Simulation summary

Within ωB97X-D3(BJ), the homogeneous gas-phase protolytic reaction between BH2Br and H2 producing BH3 and HBr is found to have a B-Br distance (reacting bond in the first reactant) of 1.89 Å, a B-Br Mayer bond order (reacting bond in the first reactant) of 1.34, a Hirshfeld charge on the B in the first reactant of 0.15 e, a H-H distance (reacting bond in the second reactant) of 0.76 Å and a H-H Mayer bond order (reacting bond in the second reactant) of 1.00. the gas-phase protonolysis TS for BBr3 + H2O2 → BBr2OOH + HBr (singlet path) was studied in ωB97X-D3(BJ), where its B-Br distance (breaking bond) equals 2.37 Å, its B-Br Mayer bond order (breaking bond) equals 0.65, its H-O distance (breaking bond) equals 1.29 Å, its H-O Mayer bond order (breaking bond) equals 0.34, its B-O distance (forming bond) equals 1.49 Å and its B-O Mayer bond order (forming bond) equals 1.04.